DFT results

Formula & System & Method & Remark & Adsorption energy before reaction, E(adsorbed) − E(separated) [eV] & Reaction energy from separated reactants to separated products [eV] & Overall reaction energy at the best site found, separated reactants to separated products [eV] & pre-desorption reaction energy, from separated reactants to adsorbed products [eV] & E$_{des}$ of the gaseous product [eV] \\
\hline
alpha-cristobalite SiO$_2$ (101) surface, single silanol coverage 4.9 /nm² & reaction O-SiMe2(NMe2)* + N2O → O-SiMe(NMe2)(OMe)* + N2 (oxidant's insertion; following O-H* + SiMe2(NMe2)2 → O-SiMe2(NMe2)* + HNMe2; the grafted Si is bonded to one O of the surface), 1.63 nm² cell & RPBE//r²SCAN+rVV10 & not checked against measurements & 0.11 & -2.48 & -2.57 & -2.39 & -0.08 \\